DFT results

compound & symmetry & case & method & remark & log₁₀ K$_{eq}$ for the pairing reaction X + Y ⇌ XY at 100 °C (dilute limit, concentrations normalized per host atom) & log₁₀ K$_{eq}$ for the pairing reaction X + Y ⇌ XY at 400 °C (dilute limit, concentrations normalized per host atom) \\
\hline
copper & Fm-3m & pair of substitutional Al and Mn atoms on the Cu sublattice, periodic simulation cell of 108 sites & PBEsol on rescaled r²SCAN geometries & not checked against measurements; only an order of magnitude, with no vibrational entropy & 1.7 & 1.6 \\